Simulation summary

4H-carborundum, interstitial Ti, net spin 0 μB at charge +4 and 1 μB at charge +3 | DD-r2SCAN (remark: an unsure charge correction) | mass-weighted displacement ΔQ between the charge states (+4/+3) 1.16 amu^½ Å | largest displacement of an atom between the charge states (+4/+3) 0.12 Å
β-gallium sesquioxide (C2/m), O-site Te, on the O site with 3 Ga neighbours at a mean 1.91 Å, net spin 0 μB at charge +4 and 1 μB at charge +3 | DD-r2SCAN (remark: the same atoms are lower as another defect; one charge is never the lowest (negative U); an unsure charge correction) | mass-weighted displacement ΔQ between the charge states (+4/+3) 5.98 amu^½ Å | largest displacement of an atom between the charge states (+4/+3) 0.83 Å
interstitial H atom near the interface of a SiO2 layer on Si(110), 5.2 Å into the amorphous SiO2 from interface 2, bonded to 1 O at charge +1, bonded to 1 Si at charge -1 | HSE06 (remark: one site in one model; a metastable level; a lower state of another sort isn't counted; this method missed its lab check; includes rebonding) | mass-weighted displacement ΔQ between the charge states (0/-1) 8.1 amu^½ Å
corundum (aluminum(III) oxide), Al-site Pd, net spin 2 μB at charge -1 and 1 μB at charge -2 | r2SCAN | mass-weighted displacement ΔQ between the charge states (-1/-2) 2.77 amu^½ Å | largest displacement of an atom between the charge states (-1/-2) 0.23 Å
monoclinic hafnium(IV) oxide (P21/c), Hf-site Os, net spin 0 μB at charge -2 and 1 μB at charge -3 | HSE06 (remark: one charge is never the lowest (negative U)) | mass-weighted displacement ΔQ between the charge states (-2/-3) 17.91 amu^½ Å | largest displacement of an atom between the charge states (-2/-3) 1.23 Å
zinc-blende aluminium arsenide (F-43m), Al-site Co, net spin 2 μB at charge 0 and 3 μB at charge -1 | HSE06 | mass-weighted displacement ΔQ between the charge states (0/-1) 1.46 amu^½ Å | largest displacement of an atom between the charge states (0/-1) 0.07 Å
beta-trisilicon tetranitride, Si-site As, net spin 1 μB at charge -2 and 0 μB at charge -3 | HISS (remark: it has rearranged away from the named sites; one charge is never the lowest (negative U)) | mass-weighted displacement ΔQ between the charge states (-2/-3) 2.72 amu^½ Å | largest displacement of an atom between the charge states (-2/-3) 0.27 Å
alpha-quartz SiO2 (P3221), B on Si's site next to a vacancy of O, net spin 0 μB at charge +1 and 1 μB at charge 0, in a metastable form at charge +1 | DD-r2SCAN | mass-weighted displacement ΔQ between the charge states (+1/0) 3.58 amu^½ Å | largest displacement of an atom between the charge states (+1/0) 0.58 Å
diamond cubic Si (Fd-3m), Zn on Si's site next to a vacancy of Si, net spin 1 μB at charge -1 and 2 μB at charge -2, in a metastable form at charge -2 | HISS (remark: it has rearranged away from the named sites; the spin is unsure) | mass-weighted displacement ΔQ between the charge states (-1/-2) 20.99 amu^½ Å | largest displacement of an atom between the charge states (-1/-2) 2.53 Å
zinc-blende GaP (F-43m), Au on Ga's site, net spin 1 μB at charge -1 and 0 μB at charge -2 | HISS | mass-weighted displacement ΔQ between the charge states (-1/-2) 2.07 amu^½ Å | largest displacement of an atom between the charge states (-1/-2) 0.08 Å
wurtzite gallium mononitride, Ga-site Be, net spin 1 μB at charge 0 and 0 μB at charge -1 | HSE06 (remark: this level is far from its measurements) | mass-weighted displacement ΔQ between the charge states (0/-1) 2.79 amu^½ Å | largest displacement of an atom between the charge states (0/-1) 0.44 Å
diamond-cubic Ge (Fd-3m), interstitial Mn, net spin 5 μB at charge +2 and 4 μB at charge +1 | HISS | mass-weighted displacement ΔQ between the charge states (+2/+1) 1.59 amu^½ Å | largest displacement of an atom between the charge states (+2/+1) 0.07 Å